DFT results

Within HSE, LiScUSe4 [#74] is found to have a calculated band gap of 2.07 eV.

Within HSE, Sr3Sc2O5Se [#123] is found to have a calculated band gap of 4.22 eV.

CsTlHgCl4 [#11] was studied in HSE, where its calculated band gap equals 3.86 eV.

Within HSE, CdIn4I6 [#128] is found to have a calculated band gap of 1.91 eV.

FeSbSe [#14] was studied in HSE, where its calculated band gap equals 1.17 eV.

Within HSE, KHfO(AsO4) [#15] is found to have a calculated band gap of 4.95 eV.

ErVF6 [#225] was studied in HSE (remark: 4f levels left out), where its calculated band gap equals 3.53 eV.

La4Se7S [#1] was studied in GW (G₀W₀@r2SCAN), where its calculated band gap equals 0.76 eV.

Within HSE, wadeite-type K2TiSi3O9 is found to have a calculated band gap of 5.18 eV.

Within r2SCAN+rVV10, C5H6N2 [#19] is found to have a calculated band gap of 3.78 eV.

CsLi3Sr4Cl12 [#204] was studied in HSE, where its calculated band gap equals 6.60 eV.

Sr2TeS [R-3m] was studied in r2SCAN+rVV10, where its calculated band gap equals 1.98 eV.

Within HSE, SrAu3Sc4O12 [#204] is found to have a calculated band gap of 0.00 eV.

Within r²SCAN, V6Zn7 [#166] is found to have a calculated band gap of 0.00 eV.

Within r2SCAN+rVV10, Y5Te4Se [I4/mmm] is found to have a calculated band gap of 0.00 eV.

CdIn4P4Se [#160] was studied in GW (G₀W₀@r2SCAN), where its calculated band gap equals 1.30 eV.